Calculated properties

crystal & symmetry & system & theory & remark & result \\
\hline
aqueous cleavage of the Ga-O bond of Ga(OH)2(H2O)-OZn(OH)(H2O)2 (a cluster model of an oxide of In, Ga, Zn or Sn, such as IGZO or ITO) by HF with H3O⁺ & - & reactants plus 3 explicit H2O, preformed etchant complex conc. 1 M, incoming group attaches to the metal first & ωB97M-V/SMD//B3LYP-D4 & this method missed its lab check; the metal has fewer neighbors than in many solids, so may react far more easily than its film; the metal may hold too few waters; ωB97M-V's barriers on metals are below measured ones; forms with a further bridge, which can be much lower, were left out & gas-phase electronic energy term in the Gibbs free energy barrier ΔG‡ at 25 °C 159.6 kJ mol⁻¹; continuum solvation contribution to the Gibbs energy of activation at 25 °C -93.6 kJ mol⁻¹; zero-point component ΔE_ZPE of the Gibbs activation energy at 25 °C -17.2 kJ mol⁻¹; thermal enthalpy part of the Gibbs energy barrier at 25 °C -4.3 kJ mol⁻¹; −TΔ‡S (25 °C) 9.2 kJ mol⁻¹ \\
reaction of B(CH3)(NH2)2 with NH3 to form B(NH2)3 and CH4 in the gas phase & - & - & ωB97M-V//ωB97X-D3(BJ) & this method missed its lab check on activation energies & 298 K activation enthalpy for the singlet channel measured from the separated-reactant asymptote 203.6 kJ mol⁻¹ \\
Cl-substituted hexagonal La2O3(0001), initially bare, with 5.8 O per nm² each swapped for 2 Cl & - & removal of one surface atom as LaCl3(g), cell area 1.20 nm² & r²SCAN+rVV10 & not checked against measurements; a rebuilt layer, which a real surface needn't reach; an upper bound & lowest removal energy found among the sites, with any ligands supplied by the surface 6.36 eV \\
subsurface interstitial P under the Mo(100) surface & - & 1.3 P atoms/nm², most stable site 2.15 to 4.3 Å deep & rev-vdW-DF2 & - & height of P relative to the top atomic plane of the clean surface -4.30 Å; nearest-neighbor P–Mo distance 2.18 Å; Bader charge of the phosphorus atom -0.92 e \\
ZrN (zirconium nitride) & Fm-3m, No. 225 & under uniaxial compression along [111], all other stress components relaxed & r2SCAN & - & length of the most stretched Zr–N bond at 10% compressive strain 2.269 Å; length of the most stretched Zr–N bond at 12% compressive strain 2.268 Å; length of the most stretched Zr–N bond at 14% compressive strain 2.267 Å; length of the most stretched Zr–N bond at 16% compressive strain 2.268 Å; length of the most stretched Zr–N bond at 18% compressive strain 2.271 Å; length of the most stretched Zr–N bond at 20% compressive strain 2.277 Å \\
cubic Y2O3 & Ia-3, No. 206 & N–N complex (N_{O}–N_{O}), charge +3, spin 1/2, about C1 symmetry, nucleus: Y with 4 O at 2.15 to 2.19 Å and 2 N at 2.42 Å, 2.42 Å from the atom with the most spin & PBEsol on HSE06 geometries & - & Voronoi spin population of the atom 0.055 electrons \\
gaseous SOF2 & - & name: thionyl fluoride & binary-encounter-Bethe (BEB) theory on G0W0 levels//ωB97X-D3(BJ) & not checked against measurements & electron impact energy at maximum σ_ion 106 eV \\
clean Ru(0001) & - & Si atom (bonded to 2 H and 2 N) of intact adsorbed SiH2(NEt2)2, θ = 0.63 nm⁻² & r²SCAN+rVV10 & at best metastable, as a reacted form is lower & silicon–hydrogen bond length 1.48 Å; distance from Si to its nearest bonded N neighbour 1.72 Å; max. Si-N bond distance 1.74 Å; vertical distance above the highest heavy atom of the adsorbate-free surface 4.6 Å \\
V_O near the Si4O5N2/Si(001) interface & - & at a depth of 4.7 Å in amorphous Si4O5N2 from interface 1 & HISS & one site in one model; the defect moves or rebonds away from this site; its rebonding leaves an atom further out short of a bond; the same calculation in HSE06 missed its lab check & (+1/0) charge transition level above the Si VBM 0.73 eV \\
ordered Hf0.5Zr0.5O2 & Cmmm, No. 65 & Re atom occupying a Hf lattice site & r²SCAN with HSE06 band edges & spin-orbit coupling matters here, and is left out; less sure for a partly filled d or f shell; the host's gap may be too narrow & (−1/0) defect level above the top of the valence band 4.29 eV; (−1/0) defect level below the bottom of the conduction band 1.00 eV \\
aluminum substituting for tin in a free-standing black-phosphorus-like puckered SnSe monolayer & - & - & rev-vdW-DF2 & the same atoms are lower as another defect; such values missed their lab check & (−1/0) defect level above the top of the valence band 0.85 eV; (−1/0) defect level below the bottom of the conduction band 0.16 eV; charge-state transition energy E(0/-1) on the absolute vacuum scale -3.68 eV \\
Si2ON2 & Cmc21, No. 36 & Na atom occupying a Si lattice site & r2SCAN & this charge state isn't settled & sodium Bader net charge at a total defect charge of -1 0.86 e \\
isolated Zn adatom on clean m-HfO2(-111) & - & - & transition-state theory on r²SCAN+rVV10 & this method missed its lab check on barriers; a lower route may have been missed & hop frequency per pathway in the second easiest direction at 25 °C 6.6e+07 s⁻¹; hop frequency per pathway in the second easiest direction at 100 °C 8.7e+08 s⁻¹; hop frequency per pathway in the second easiest direction at 250 °C 1.6e+10 s⁻¹; hop frequency per pathway in the second easiest direction at 400 °C 8.3e+10 s⁻¹ \\
InN(0001) with H background coverage around the reaction site & - & reaction GaCH3(g) + NH2* → NH(GaH(CH3))* (insertion in a surface bond) at a surface In atom, 0.75 ML H coverage, H on an adjacent In, 1.30 nm² surface cell & transition-state theory on RPBE//r²SCAN+rVV10 & not checked against measurements; its electronic state is in doubt; the path was followed in a higher electronic state; the surface has already gained unpaired spins; the surface rearranged as it relaxed & log10(k/s⁻¹) from the adsorbed state at 400 °C 3.7; log10(k/s⁻¹) from the adsorbed state at 550 °C 5.5; log10(k/s⁻¹) from the adsorbed state at 700 °C 6.8 \\
monoclinic ZrO2 & P21/c & La on Zr's site next to N on O's site, charge -1, spin 1/2, on the O site with 4 Zr at a mean 2.21 Å, about C1 symmetry, nucleus: La with 6 O at 2.24 to 2.46 Å and 1 N at 2.44 Å, part of the defect, 2.44 Å from the atom with the most spin & r²SCAN on HSE06 geometries & this charge is never the stable one & Voronoi spin population of the atom 0.052 electrons \\
hydroxylated α-cristobalite SiO2(101) (single silanols, 4.9 OH/nm²) & - & band of the torsion of OH bonded to Hf (the lower in wavenumber of 2 such; one mode per cell) at the reacting site before the step O-Hf(C5H5)(OH)2* + H2O → O-Hf(OH)3* + CpH (earlier: HfCp(NMe2)3 binds at O-H and loses NMe2 as HNMe2, then H2O replaces the grafted group's NMe2 with OH, releasing HNMe2 (twice)), simulation cell of 1.6 nm² & rev-vdW-DF2 & such values missed their lab check in r2SCAN+rVV10; less sure, as it couples to atoms that were held & vibrational frequency in the harmonic approximation 456 cm^-1 \\